Computed values

Zr₆ScHfSb₄P₄ [No. 8] by HSE06 -> DOS within ~0.4 eV of EF 0.304 states/eV per atom
Cs₄BeP₂ (cesium beryllium phosphide) [No. 166] by PET-OMAD-S (machine-learned potential) -> bulk elastic modulus 16 GPa
V-W-Cr compound V₄W₃Cr [No. 123], (110) facet, t_film = 4.3 Å by r²SCAN+rVV10 -> computed energy band gap 0.00 eV
baryte-type MnCsO₄, point defect Re_Mn, 1 in every 4 substituted by HSE06 -> a 10.17 Å, lattice parameter b 6.093 Å, length of lattice vector c 8.154 Å, average bond length at the dopant site (4 nearest neighbors) 1.719 Å, volume change per atom 3.222 %
Zr-Nb-Au compound Zr₄NbAu₃ [No. 123], point defect Cd_Au (8-fold site), 1 in every 12 substituted by r2SCAN -> DOS within ~0.4 eV of EF 1.074 states/eV per atom
Hf₂BC₃ [No. 44] by mBEEF -> computed energy band gap 0.00 eV
Sc₂InGa₂N₅ (scandium indium gallium nitride) [No. 12], (100) facet, t_film = 10.4 Å by HSE06 -> computed energy band gap 1.32 eV
A15 V3Pt [Pm-3n] by HSE06 -> DOS within ~0.4 eV of EF 0.778 states/eV per atom, arithmetic mean of the Voigt and Reuss shear moduli 121.1 GPa, E_Hill 312.6 GPa, elastic stiffness constant C11 468.1 GPa, elastic stiffness constant C12 139.0 GPa, elastic stiffness constant C44 98.47 GPa
Cu₄GaTe₅ (copper gallium telluride) [No. 8], neutral point defect Ga_Cu (site 1 of 4), cell size N_atoms = 30 by HSE06 -> DOS within ~0.4 eV of EF 0.392 states/eV per atom
Ba-Pd-Ni-Ga compound BaPdNiGa [No. 160], (11-20) facet, t_film = 8.6 Å by HSE06 -> computed energy band gap 0.00 eV
In₂AlP₃ (indium aluminum phosphide) [No. 20], neutral point defect P_Al, relative to the pure elements, supercell of 24 atoms by PBEsol -> defect formation energy 2.89 eV
W₃AlO₈ (tungsten aluminum oxide) [No. 2], point defect S_O (site 2 of 8), 1 in every 32 substituted by PBEsol -> DOS within ~0.4 eV of EF 0.308 states/eV per atom